Calculated properties

At the PET-OMat-S (machine-learned potential) level, MgCdHg<sub>2</sub>Se<sub>4</sub> in P3m1 (P3m1-ordered, unlike-pair fraction 30%) shows a formation energy per atom of -0.56 eV per atom.